Simulation summary

Task: estimate the r2SCAN result for vacancy-mediated migration of Sb in cubic metallic rhodium in No. 225 (on Rh's site, paired with a vacancy of Rh).
Answer: net Bader charge of the Sb atom in the transition state 0.68 e, μ(Sb) at the transition state 0 μB, relaxation volume ΔV_rel at the transition state 3.4 Å³ and minimum Sb-Rh distance at the transition state 2.65 Å